{"compound": "half-Heusler MnNiSb (110) surface", "system": "8.2 Å film", "method": "PET-OMat-S (machine-learned potential)", "surface energy [J/m²]": 1.20}
{"compound": "Cd₂PCl (112̄0) surface", "space_group": "No. 156", "system": "8.6 Å film", "method": "MACE-MPA-0+D3(BJ) (machine-learned potential)", "surface energy [J/m²]": 0.28}
{"compound": "wurtzite cadmium telluride (101̄0) surface", "system": "16.1 Å film", "method": "WC", "remark": "doubtful: it includes the strain energy of another functional's geometry", "surface energy [J/m²]": 0.23}
{"compound": "Co₂Fe (001) surface", "space_group": "No. 139", "system": "21.3 Å film", "method": "PBE", "remark": "doubtful: it includes the strain energy of another functional's geometry", "surface energy [J/m²]": 2.59}
{"compound": "L12 MnNi3", "space_group": "Pm-3m", "system": "(111) surface, 8.2 Å film", "method": "PBE", "surface energy [J/m²]": 2.03}
{"compound": "WNb (010) surface", "space_group": "No. 65", "system": "11.3 Å film", "method": "r2SCAN+SOC", "surface energy [J/m²]": 2.82}
{"compound": "Pb₃C₂Ge (112̄0) surface", "space_group": "No. 156", "system": "6.0 Å film", "method": "LDA", "remark": "doubtful: it includes the strain energy of another functional's geometry", "surface energy [J/m²]": -0.12}
{"compound": "PdLi₂H₄ (101) surface", "space_group": "No. 139", "system": "3.7 Å film", "method": "SCAN", "remark": "doubtful: it includes the strain energy of another functional's geometry", "surface energy [J/m²]": 0.26}
{"compound": "AgCrTe2", "space_group": "P-3m1", "system": "(11-20) surface, 8.3 Å film", "method": "PBEsol", "surface energy [J/m²]": 0.52}
{"compound": "sodium tetrathiostannate (Na₄SnS₄)", "space_group": "No. 114", "system": "(001) facet, 10.5 Å film", "method": "SevenNet-l3i5+D3(BJ) (machine-learned potential)", "surface energy [J/m²]": 0.53}
{"compound": "ZnMnOTe (112̄0) surface", "space_group": "No. 156", "system": "7.8 Å film", "method": "SevenNet-l3i5 (machine-learned potential)", "surface energy [J/m²]": -0.09}
{"compound": "AlInCu₂O₄ (010) surface", "space_group": "No. 12", "system": "7.5 Å film", "method": "SevenNet-l3i5+D3(BJ) (machine-learned potential)", "surface energy [J/m²]": 1.09}
{"compound": "NiZrSi₂ (100) surface", "space_group": "No. 31", "system": "5.8 Å film", "method": "PET-OMat-S (machine-learned potential)", "surface energy [J/m²]": 1.40}
{"compound": "costibite cobalt antimony sulfide (100) surface", "system": "9.1 Å film", "method": "PBEsol", "surface energy [J/m²]": 1.28}
{"compound": "TlMgLi₂ (110) surface", "space_group": "No. 225", "system": "7.1 Å film", "method": "optB86b-vdW", "remark": "doubtful: it includes the strain energy of another functional's geometry", "surface energy [J/m²]": 0.73}
{"compound": "B2 CuPd (110) surface", "system": "12.8 Å film", "method": "EAM (force field)", "remark": "doubtful: this method may have relaxed the cell to another structure than the given one", "surface energy [J/m²]": 1.52}
{"compound": "orthorhombic calcium chloride (001) surface", "space_group": "No. 58", "system": "8.2 Å film", "method": "rSCAN", "remark": "doubtful: it includes the strain energy of another functional's geometry", "surface energy [J/m²]": 0.42}
{"compound": "chromium arsenide (CrAs)", "space_group": "No. 62", "system": "(100) facet, 11.2 Å film", "method": "LDA", "remark": "doubtful: it includes the strain energy of another functional's geometry", "surface energy [J/m²]": 2.44}
{"compound": "chalcopyrite copper gallium diselenide (110) surface", "system": "5.9 Å film", "method": "PBE+D3(BJ)", "remark": "doubtful: it includes the strain energy of another functional's geometry", "surface energy [J/m²]": 0.57}
{"compound": "zirconia (ZrO₂)", "space_group": "No. 137", "system": "(100) facet, 7.2 Å film", "method": "PBEsol", "remark": "doubtful: it includes the strain energy of another functional's geometry", "surface energy [J/m²]": 1.06, "experimental value": "ZrO2 (tetragonal, P42/nmc): mean surface energy = 0.9 J/m² (powder, nanostructure, surface enthalpy, nanocrystalline, area from XRD crystallite size, oxide melt solution calorimetry)"}
{"compound": "zinc-blende indium arsenide (110) surface", "system": "4.3 Å film", "method": "PBEsol", "surface energy [J/m²]": 0.46, "experimental value": "surface energy = 0.43 J/m² (single crystal, (110) face, indentation)"}
{"compound": "BeNaAs (112̄0) surface", "space_group": "No. 194", "system": "3.8 Å film", "method": "LAK", "remark": "doubtful: it includes the strain energy of another functional's geometry", "surface energy [J/m²]": 0.78}
{"compound": "Zn₂BaP₂ (100) surface", "space_group": "No. 139", "system": "5.9 Å film", "method": "PET-OMat-S (machine-learned potential)", "surface energy [J/m²]": 0.75}
{"compound": "niobium-tin (Nb₃Sn)", "space_group": "No. 221", "system": "(111) facet, 9.6 Å film", "method": "WC", "remark": "doubtful: it includes the strain energy of another functional's geometry", "surface energy [J/m²]": 1.79}